{"formula": "Hf2 S5 Se1 Zr1", "sg": "P3m1", "xc": "HSE06@PBE", "calculated E_gap [eV]": 1.41}
{"formula": "titanium dioxide", "sg": "P4_2/mnm", "case": "keeping the GeO2 lattice", "xc": "HSE06", "calculated E_gap [eV]": 3.42, "experiment": "unstrained TiO2 (rutile, P42/mnm): band gap = 3.0 eV"}
{"formula": "Hf1 O4 Sn1", "sg": "P-4m2", "xc": "GW (G0W0@PBEsol)", "calculated E_gap [eV]": 3.12}
{"formula": "Mo1 S1 Te3 V1", "sg": "P3m1", "xc": "LDA", "calculated E_gap [eV]": 0.00}
{"formula": "Al3 O6 Y1", "sg": "R3", "case": "uniaxially strained by -3.6% along [0001], zero transverse strain", "xc": "LDA", "calculated E_gap [eV]": 4.99}
{"formula": "Ba1 F1 P1 Zn1", "sg": "P4/nmm", "xc": "HSE03", "calculated E_gap [eV]": 1.06}
{"formula": "B2 ZrRu", "sg": "Pm-3m", "case": "-1.2% biaxial strain in the (001) plane", "xc": "r2SCAN", "calculated E_gap [eV]": 0.00}
{"formula": "Cu2InAlO4", "sg": "P-3m1", "case": "+2.4% uniaxial strain along [1-100]", "xc": "PBE", "calculated E_gap [eV]": 0.60}